DFT results

Q: What does DFT (r2SCAN) give for the (100) surface of Ag2AsSe3 (space group Imm2) (9.1 Å film)?
A: The γ_surf is 0.17 J/m².